Calculated properties

When zinc telluride (ZnTe) (F-43m, no. 216) ([110] tensile deformation with full transverse and shear relaxation) is calculated with DFT-r2SCAN, the d(Zn–Te) of the most stretched bond at tensile strain ε = 12.5% is 2.770 Å, the d(Zn–Te) of the most stretched bond at tensile strain ε = 15% is 2.801 Å, the d(Zn–Te) of the most stretched bond at tensile strain ε = 17.5% is 2.833 Å, the d(Zn–Te) of the most stretched bond at tensile strain ε = 20% is 2.865 Å, the d(Zn–Te) of the most stretched bond at tensile strain ε = 22.5% is 2.898 Å and the d(Zn–Te) of the most stretched bond at tensile strain ε = 25% is 2.932 Å.